Computed values

compound, case, method, remark, quadrupole coupling C_Q of ²H [MHz], field-gradient asymmetry η
non-crystalline InGaZnO4, "H atom (of a hydroxyl; nearest O at 0.982 and 1.90 Å; its O has Ga at 1.90 Å (which has 4 O), In at 2.32 Å (6 O)) at interstitial H (charge -1; as a hydroxyl; nearest metals Ga at 2.4 Å, Zn at 2.6 Å, In at 2.8 Å, Ga at 3.1 Å and Zn at 3.3 Å)", LAK on r2SCAN geometries, "such values missed their lab check, which had only other elements; a learned potential made the glass; metals trap two of the electrons, and in HSE06 such forms are almost never as stable as charge +1; includes a lasting rearrangement of the glass", 0.242, 0.10